Relaxed structures from a DFT study of Ta on Si's site at the Frank partial of interstitial type in Si (Fd-3m)

They can include metastable forms and reference structures, such as a clean host or a free molecule. Learned potentials proposed many of the starting structures, and made any amorphous part.

The defect in the dipole's cell (Si623Ta, net moment 1 μB), relaxed in r2SCAN:
624
Lattice="20.0514 -20.3168 -0.0005 20.2121 20.3168 -0.0013 0 0 15.3992" pbc="T T T"
Si 25.36 -12.391 0.02
Si 18.649 -9.759 0.014
Si 20.899 -9.009 0.041
Si 14.128 -6.774 0.045
Si 25.554 6.785 0.04
Si 18.796 9.021 0.039
Si 25.565 9.177 0
Si 21.042 9.771 0.017
Si 14.337 12.402 0.021
Si 25.378 -10.047 0.063
Si 27.663 -9.517 0.107
Si 27.656 -7.134 0.123
Si 20.921 -6.658 0.087
Si 29.919 -6.551 0.134
Si 23.201 -5.97 0.106
Si 16.363 -5.898 0.08
Si 23.243 -3.593 0.145
Si 16.378 -3.516 0.127
Si 11.794 -2.809 0.124
Si 18.657 -2.738 0.136
Si 21.032 2.749 0.131
Si 27.892 2.825 0.118
Si 23.309 3.53 0.119
Si 16.45 3.606 0.144
Si 23.321 5.91 0.066
Si 16.493 5.982 0.103
Si 9.78 6.563 0.134
Si 18.771 6.67 0.08
Si 12.043 7.146 0.122
Si 12.046 9.528 0.106
Si 14.327 10.059 0.061
Si 29.937 -4.154 0.178
Si 25.529 -2.884 0.171
Si 18.707 -0.366 0.198
Si 20.983 0.377 0.196
Si 14.163 2.901 0.173
Si 9.76 4.166 0.178
Si 25.518 -0.462 0.282
Si 14.171 0.482 0.289
Si 11.912 -0.292 0.428
Si 27.778 0.307 0.425
Si 8.303 -1.34 1.472
Si 31.391 1.35 1.468
Si 6.016 -1.137 1.595
Si 33.738 -1.114 1.649
Si 33.678 1.147 1.591
Si 19.749 -19.152 1.738
Si 35.848 -1.944 1.732
Si 5.957 1.125 1.653
Si 3.848 1.955 1.733
Si 37.815 1.978 1.724
Si 22.091 18.348 1.727
Si 19.944 19.155 1.742
Si 17.562 -15.997 1.826
Si 19.758 -15.208 1.841
Si 6.384 -4.77 1.839
Si 8.501 -3.635 1.84
Si 31.187 3.646 1.834
Si 33.304 4.779 1.833
Si 22.131 16.007 1.832
Si 24.123 -16.062 1.862
Si 26.447 -13.252 1.942
Si 13.074 -13.212 1.861
Si 19.755 -12.877 1.882
Si 15.257 -12.235 1.878
Si 21.989 -12.145 1.916
Si 15.262 -9.878 1.92
Si 10.782 -9.578 1.876
Si 17.495 -9.023 1.929
Si 10.847 -7.198 1.886
Si 33.332 -4.729 1.895
Si 35.627 -4.244 1.865
Si 6.366 4.74 1.895
Si 28.83 7.207 1.881
Si 22.188 9.03 1.946
Si 28.867 9.586 1.881
Si 24.414 9.887 1.923
Si 17.705 12.156 1.918
Si 24.426 12.244 1.885
Si 19.939 12.884 1.895
Si 26.609 13.221 1.865
Si 13.253 13.262 1.945
Si 19.937 15.216 1.85
Si 28.751 -10.438 2.03
Si 22.012 -9.809 1.962
Si 24.289 -9.182 1.988
Si 31.002 -7.487 2.043
Si 24.308 -6.818 2.027
Si 17.515 -6.66 2
Si 12.97 -6.032 1.971
Si 19.777 -5.884 2.016
Si 12.962 -3.594 2.037
Si 26.723 3.606 2.033
Si 19.912 5.893 2.009
Si 26.711 6.043 1.967
Si 22.173 6.668 1.988
Si 15.388 6.829 2.024
Si 8.698 7.499 2.042
Si 15.411 9.192 1.988
Si 17.685 9.82 1.962
Si 10.962 10.449 2.032
Si 26.588 -6.199 2.052
Si 26.624 -3.791 2.086
Si 19.81 -3.52 2.057
Si 28.901 -3.146 2.137
Si 22.098 -2.789 2.074
Si 15.223 -2.735 2.057
Si 22.122 -0.412 2.128
Si 17.568 0.421 2.131
Si 24.464 2.747 2.05
Si 17.593 2.798 2.072
Si 10.793 3.159 2.138
Si 19.88 3.529 2.052
Si 13.07 3.806 2.088
Si 13.108 6.212 2.051
Si 15.301 -0.339 2.183
Si 24.388 0.351 2.179
Si 28.814 -0.707 2.425
Si 10.877 0.721 2.427
Si 8.827 -0.069 3.334
Si 30.865 0.079 3.33
Si 5.04 -1.929 3.542
Si 34.654 1.937 3.538
Si 32.538 -1.586 3.568
Si 2.886 -1.163 3.643
Si 36.809 1.17 3.638
Si 7.156 1.596 3.573
Si 20.765 -18.357 3.666
Si 36.846 -1.143 3.657
Si 2.853 1.149 3.657
Si 34.508 4.226 3.748
Si 18.932 18.355 3.673
Si 20.842 -16.02 3.751
Si 23.053 -15.266 3.789
Si 16.464 -15.233 3.756
Si 23.084 -12.952 3.835
Si 16.425 -12.912 3.797
Si 18.641 -12.113 3.809
Si 11.917 -10.239 3.799
Si 18.655 -9.774 3.83
Si 14.063 -9.17 3.824
Si 9.701 -6.543 3.802
Si 5.182 -4.218 3.755
Si 9.725 -4.152 3.788
Si 32.249 -3.871 3.816
Si 7.447 3.881 3.818
Si 29.961 4.161 3.782
Si 29.977 6.551 3.796
Si 32.108 7.714 3.786
Si 27.73 10.246 3.813
Si 21.049 12.111 3.824
Si 27.779 12.61 3.794
Si 23.261 12.919 3.806
Si 16.615 12.961 3.84
Si 23.226 15.241 3.763
Si 16.645 15.274 3.794
Si 18.861 16.013 3.771
Si 25.364 -12.393 3.867
Si 25.395 -10.05 3.9
Si 27.674 -9.517 3.95
Si 20.898 -9.009 3.89
Si 14.123 -6.777 3.893
Si 20.921 -6.661 3.937
Si 16.362 -5.902 3.93
Si 23.323 5.911 3.916
Si 18.771 6.67 3.93
Si 25.556 6.785 3.89
Si 18.796 9.021 3.89
Si 25.572 9.177 3.85
Si 21.043 9.771 3.868
Si 14.324 10.059 3.91
Si 14.337 12.403 3.87
Si 27.656 -7.134 3.972
Si 29.919 -6.55 3.984
Si 23.201 -5.972 3.957
Si 29.937 -4.153 4.027
Si 23.242 -3.595 3.996
Si 16.378 -3.519 3.975
Si 25.529 -2.885 4.021
Si 11.796 -2.812 3.972
Si 18.658 -2.743 3.987
Si 18.708 -0.369 4.048
Si 20.983 0.376 4.046
Si 21.032 2.749 3.981
Si 27.891 2.824 3.967
Si 14.164 2.897 4.021
Si 23.31 3.53 3.968
Si 16.45 3.605 3.994
Si 9.759 4.167 4.028
Si 16.493 5.981 3.952
Si 9.779 6.564 3.983
Si 12.042 7.147 3.972
Si 12.04 9.529 3.955
Si 25.518 -0.463 4.131
Si 14.173 0.475 4.134
Si 11.913 -0.294 4.277
Si 27.777 0.306 4.275
Si 8.303 -1.34 5.322
Si 31.389 1.349 5.317
Si 6.015 -1.136 5.445
Si 33.677 1.144 5.439
Si 33.737 -1.116 5.498
Si 5.956 1.125 5.503
Si 19.751 -19.146 5.592
Si 35.848 -1.944 5.583
Si 3.846 1.956 5.584
Si 37.814 1.978 5.574
Si 22.091 18.349 5.578
Si 19.944 19.159 5.594
Si 24.121 -16.061 5.714
Si 17.562 -15.997 5.675
Si 19.767 -15.232 5.675
Si 13.067 -13.215 5.708
Si 19.77 -12.91 5.708
Si 15.244 -12.24 5.719
Si 15.2 -9.885 5.739
Si 10.793 -9.578 5.736
Si 17.405 -9.029 5.677
Si 10.848 -7.199 5.737
Si 6.385 -4.77 5.689
Si 33.332 -4.728 5.745
Si 35.627 -4.244 5.716
Si 8.503 -3.636 5.689
Si 31.184 3.645 5.683
Si 6.365 4.74 5.746
Si 33.3 4.776 5.681
Si 28.833 7.208 5.733
Si 28.875 9.587 5.737
Si 24.428 12.244 5.735
Si 19.938 12.884 5.745
Si 26.61 13.221 5.715
Si 19.937 15.216 5.701
Si 22.131 16.008 5.682
Si 26.447 -13.251 5.793
Si 21.995 -12.152 5.763
Si 22.051 -9.818 5.782
Si 24.318 -9.184 5.824
Si 12.969 -6.032 5.822
Si 26.713 6.044 5.818
Si 22.173 6.668 5.838
Si 22.19 9.03 5.795
Si 15.409 9.193 5.837
Si 17.684 9.82 5.811
Si 24.417 9.887 5.773
Si 17.705 12.156 5.768
Si 13.253 13.263 5.795
Si 28.746 -10.437 5.883
Si 31.001 -7.487 5.893
Si 24.308 -6.818 5.879
Si 17.514 -6.663 5.859
Si 26.589 -6.198 5.902
Si 19.782 -5.896 5.87
Si 26.625 -3.789 5.936
Si 12.963 -3.595 5.887
Si 19.81 -3.528 5.908
Si 22.099 -2.79 5.924
Si 15.224 -2.736 5.906
Si 24.464 2.748 5.9
Si 17.593 2.798 5.921
Si 19.88 3.529 5.901
Si 26.724 3.607 5.883
Si 13.07 3.804 5.936
Si 19.912 5.893 5.858
Si 13.107 6.211 5.9
Si 15.387 6.829 5.873
Si 8.698 7.5 5.893
Si 10.959 10.449 5.883
Si 28.903 -3.145 5.987
Si 22.122 -0.413 5.978
Si 15.301 -0.34 6.032
Si 17.568 0.421 5.979
Si 24.388 0.351 6.029
Si 10.792 3.158 5.987
Si 28.814 -0.706 6.275
Si 10.878 0.72 6.276
Si 8.828 -0.069 7.184
Si 30.866 0.08 7.181
Si 5.038 -1.927 7.392
Si 32.539 -1.585 7.42
Si 7.156 1.596 7.423
Si 34.652 1.932 7.387
Si 20.762 -18.341 7.523
Si 2.884 -1.158 7.493
Si 36.847 -1.141 7.507
Si 2.848 1.155 7.509
Si 36.81 1.172 7.49
Si 18.932 18.355 7.523
Si 20.835 -15.998 7.613
Si 23.052 -15.262 7.641
Si 16.452 -15.241 7.604
Si 16.397 -12.921 7.643
Si 18.633 -12.192 7.629
Si 5.182 -4.217 7.604
Si 9.725 -4.152 7.638
Si 29.963 4.164 7.633
Si 34.498 4.219 7.597
Si 29.982 6.554 7.648
Si 32.116 7.717 7.64
Si 27.78 12.61 7.644
Si 23.226 15.241 7.613
Si 16.645 15.274 7.644
Si 18.861 16.013 7.621
Si 23.086 -12.948 7.687
Si 25.365 -12.391 7.72
Si 11.939 -10.235 7.662
Ta 18.659 -9.698 7.738
Si 14.094 -9.162 7.694
Si 21.07 -8.983 7.748
Si 14.124 -6.772 7.745
Si 9.702 -6.543 7.652
Si 32.249 -3.87 7.667
Si 7.447 3.882 7.668
Si 25.557 6.785 7.74
Si 18.796 9.021 7.739
Si 25.572 9.177 7.701
Si 21.043 9.771 7.717
Si 27.731 10.245 7.664
Si 21.049 12.111 7.674
Si 14.336 12.403 7.72
Si 23.261 12.919 7.656
Si 16.615 12.961 7.69
Si 25.384 -10.047 7.763
Si 27.666 -9.516 7.805
Si 27.657 -7.133 7.823
Si 20.938 -6.637 7.798
Si 29.92 -6.55 7.833
Si 23.216 -5.952 7.812
Si 16.358 -5.899 7.784
Si 23.253 -3.58 7.847
Si 16.377 -3.519 7.824
Si 11.796 -2.812 7.822
Si 18.657 -2.741 7.835
Si 21.033 2.749 7.83
Si 27.893 2.827 7.818
Si 23.31 3.53 7.818
Si 16.45 3.605 7.843
Si 23.323 5.911 7.766
Si 16.493 5.981 7.801
Si 9.779 6.564 7.833
Si 18.771 6.67 7.78
Si 12.042 7.146 7.821
Si 12.04 9.529 7.805
Si 14.323 10.059 7.759
Si 29.937 -4.153 7.877
Si 25.538 -2.875 7.871
Si 18.708 -0.368 7.896
Si 20.983 0.377 7.896
Si 14.163 2.897 7.87
Si 9.759 4.167 7.878
Si 25.522 -0.456 7.981
Si 14.173 0.476 7.983
Si 11.913 -0.294 8.127
Si 27.781 0.311 8.125
Si 8.302 -1.34 9.171
Si 31.392 1.352 9.168
Si 6.015 -1.136 9.295
Si 33.678 1.146 9.293
Si 19.75 -19.145 9.442
Si 35.848 -1.944 9.433
Si 33.738 -1.115 9.35
Si 5.956 1.126 9.353
Si 3.847 1.957 9.434
Si 37.817 1.987 9.423
Si 22.09 18.35 9.427
Si 19.944 19.16 9.443
Si 17.563 -15.986 9.524
Si 19.761 -15.193 9.543
Si 6.385 -4.769 9.539
Si 8.502 -3.636 9.539
Si 31.186 3.647 9.535
Si 33.303 4.78 9.534
Si 19.937 15.216 9.55
Si 22.131 16.008 9.532
Si 24.121 -16.06 9.565
Si 26.447 -13.25 9.645
Si 13.074 -13.21 9.562
Si 19.765 -12.854 9.592
Si 15.256 -12.231 9.583
Si 22.004 -12.136 9.615
Si 15.216 -9.874 9.633
Si 10.796 -9.577 9.589
Si 10.849 -7.198 9.588
Si 33.332 -4.728 9.596
Si 35.627 -4.244 9.566
Si 6.365 4.741 9.596
Si 28.834 7.208 9.583
Si 22.19 9.03 9.645
Si 28.876 9.587 9.588
Si 24.417 9.887 9.622
Si 17.704 12.156 9.618
Si 24.428 12.244 9.585
Si 19.938 12.885 9.595
Si 26.61 13.222 9.564
Si 13.253 13.263 9.645
Si 28.747 -10.437 9.735
Si 22.08 -9.803 9.695
Si 24.339 -9.178 9.714
Si 31.002 -7.487 9.743
Si 24.317 -6.813 9.732
Si 17.493 -6.608 9.733
Si 12.969 -6.03 9.674
Si 19.775 -5.877 9.724
Si 12.963 -3.593 9.738
Si 26.725 3.608 9.733
Si 19.912 5.893 9.708
Si 26.713 6.045 9.668
Si 13.107 6.211 9.749
Si 22.173 6.669 9.687
Si 15.387 6.829 9.723
Si 8.698 7.5 9.743
Si 15.409 9.192 9.686
Si 17.683 9.82 9.66
Si 10.959 10.449 9.733
Si 17.4 -8.954 9.768
Si 26.595 -6.194 9.753
Si 26.628 -3.786 9.787
Si 19.811 -3.515 9.758
Si 28.905 -3.143 9.838
Si 22.1 -2.784 9.774
Si 15.223 -2.732 9.757
Si 22.124 -0.408 9.829
Si 17.568 0.422 9.828
Si 24.465 2.749 9.75
Si 17.593 2.799 9.77
Si 10.792 3.158 9.837
Si 19.88 3.53 9.751
Si 13.07 3.804 9.785
Si 15.301 -0.337 9.881
Si 24.39 0.354 9.879
Si 28.816 -0.704 10.125
Si 10.878 0.72 10.126
Si 8.828 -0.069 11.033
Si 30.867 0.082 11.031
Si 5.038 -1.927 11.242
Si 34.656 1.941 11.238
Si 32.539 -1.584 11.27
Si 2.883 -1.157 11.343
Si 36.812 1.174 11.337
Si 7.157 1.596 11.273
Si 20.762 -18.34 11.371
Si 36.847 -1.139 11.356
Si 2.848 1.156 11.358
Si 34.51 4.231 11.447
Si 18.932 18.355 11.373
Si 20.835 -15.996 11.465
Si 23.052 -15.261 11.493
Si 16.467 -15.225 11.457
Si 16.429 -12.902 11.5
Si 23.084 -12.947 11.538
Si 18.639 -12.087 11.513
Si 11.928 -10.236 11.522
Si 9.701 -6.542 11.503
Si 5.181 -4.216 11.454
Si 9.725 -4.152 11.488
Si 32.25 -3.869 11.518
Si 7.447 3.882 11.518
Si 29.963 4.163 11.484
Si 29.981 6.553 11.499
Si 32.114 7.717 11.492
Si 27.731 10.246 11.514
Si 21.048 12.111 11.523
Si 27.779 12.611 11.494
Si 23.26 12.92 11.505
Si 16.615 12.96 11.54
Si 23.225 15.241 11.462
Si 16.645 15.274 11.494
Si 18.861 16.013 11.47
Si 25.365 -12.39 11.572
Si 25.406 -10.048 11.629
Si 18.658 -9.748 11.59
Si 14.079 -9.161 11.564
Si 20.91 -9.001 11.591
Si 14.124 -6.765 11.598
Si 20.925 -6.652 11.639
Si 23.323 5.912 11.616
Si 18.771 6.67 11.629
Si 25.557 6.786 11.59
Si 18.795 9.021 11.588
Si 25.572 9.178 11.55
Si 21.042 9.771 11.565
Si 14.324 10.059 11.609
Si 14.337 12.403 11.57
Si 27.682 -9.516 11.665
Si 27.66 -7.133 11.674
Si 29.922 -6.549 11.684
Si 23.205 -5.966 11.657
Si 16.348 -5.856 11.651
Si 29.939 -4.152 11.728
Si 23.245 -3.59 11.695
Si 16.37 -3.489 11.689
Si 25.531 -2.882 11.721
Si 11.796 -2.811 11.672
Si 18.657 -2.732 11.687
Si 18.708 -0.362 11.748
Si 20.984 0.38 11.746
Si 21.033 2.751 11.68
Si 27.892 2.826 11.668
Si 14.163 2.897 11.72
Si 23.311 3.532 11.668
Si 16.45 3.605 11.692
Si 9.759 4.167 11.727
Si 16.493 5.981 11.651
Si 9.779 6.564 11.683
Si 12.042 7.146 11.671
Si 12.04 9.529 11.655
Si 25.519 -0.46 11.831
Si 14.172 0.477 11.834
Si 11.913 -0.293 11.977
Si 27.779 0.308 11.975
Si 8.302 -1.339 13.02
Si 31.392 1.352 13.018
Si 6.015 -1.136 13.145
Si 33.68 1.149 13.141
Si 33.739 -1.112 13.199
Si 5.957 1.125 13.202
Si 19.75 -19.145 13.29
Si 35.849 -1.943 13.281
Si 3.847 1.957 13.284
Si 37.815 1.982 13.274
Si 22.091 18.349 13.277
Si 19.944 19.16 13.292
Si 24.121 -16.061 13.415
Si 17.562 -15.993 13.376
Si 19.756 -15.2 13.392
Si 13.077 -13.209 13.411
Si 19.753 -12.868 13.432
Si 15.26 -12.23 13.429
Si 10.788 -9.577 13.445
Si 10.847 -7.197 13.439
Si 6.384 -4.769 13.388
Si 33.333 -4.728 13.445
Si 35.627 -4.243 13.415
Si 8.501 -3.635 13.389
Si 31.188 3.648 13.384
Si 6.366 4.74 13.446
Si 33.306 4.782 13.382
Si 28.832 7.208 13.434
Si 28.871 9.587 13.441
Si 24.427 12.245 13.434
Si 19.938 12.884 13.444
Si 26.609 13.222 13.413
Si 19.937 15.215 13.399
Si 22.131 16.008 13.381
Si 26.447 -13.251 13.495
Si 21.989 -12.142 13.463
Si 15.268 -9.873 13.467
Si 22.016 -9.806 13.513
Si 24.293 -9.18 13.541
Si 17.5 -9.011 13.507
Si 17.514 -6.648 13.549
Si 12.967 -6.029 13.526
Si 26.712 6.044 13.518
Si 22.173 6.669 13.537
Si 22.188 9.031 13.494
Si 15.411 9.192 13.536
Si 17.684 9.82 13.51
Si 24.414 9.887 13.471
Si 17.705 12.155 13.467
Si 13.254 13.263 13.495
Si 28.754 -10.438 13.59
Si 31.003 -7.487 13.593
Si 24.31 -6.816 13.578
Si 26.59 -6.197 13.601
Si 19.779 -5.878 13.566
Si 26.625 -3.789 13.636
Si 12.961 -3.591 13.59
Si 19.811 -3.515 13.606
Si 22.1 -2.786 13.623
Si 15.217 -2.719 13.617
Si 24.464 2.748 13.6
Si 17.593 2.8 13.621
Si 19.88 3.53 13.601
Si 26.724 3.607 13.583
Si 13.07 3.804 13.636
Si 19.912 5.894 13.558
Si 13.108 6.211 13.599
Si 15.388 6.829 13.573
Si 8.698 7.499 13.594
Si 10.965 10.449 13.587
Si 28.903 -3.145 13.687
Si 22.123 -0.409 13.678
Si 15.298 -0.328 13.738
Si 17.567 0.425 13.68
Si 24.389 0.353 13.729
Si 10.793 3.158 13.687
Si 28.815 -0.706 13.974
Si 10.878 0.72 13.976
Si 8.828 -0.07 14.883
Si 30.866 0.081 14.88
Si 5.038 -1.927 15.092
Si 32.539 -1.584 15.118
Si 7.157 1.595 15.122
Si 34.656 1.94 15.088
Si 20.762 -18.343 15.219
Si 2.884 -1.159 15.192
Si 36.847 -1.142 15.206
Si 2.848 1.154 15.207
Si 36.81 1.171 15.188
Si 18.932 18.353 15.221
Si 20.834 -16.001 15.311
Si 23.05 -15.261 15.341
Si 16.466 -15.228 15.307
Si 16.428 -12.906 15.349
Si 5.181 -4.217 15.304
Si 9.723 -4.15 15.338
Si 29.964 4.163 15.332
Si 34.51 4.229 15.298
Si 29.982 6.553 15.347
Si 32.116 7.716 15.339
Si 27.777 12.611 15.343
Si 23.226 15.241 15.312
Si 16.645 15.274 15.343
Si 18.861 16.012 15.319
Si 23.079 -12.947 15.386
Si 18.642 -12.1 15.363
Si 11.945 -10.236 15.362
Si 14.109 -9.167 15.397
Si 9.699 -6.54 15.352
Si 32.249 -3.87 15.367
Si 7.449 3.881 15.367
Si 27.72 10.246 15.361
Si 21.048 12.111 15.373
Si 23.261 12.919 15.355
Si 16.616 12.96 15.39
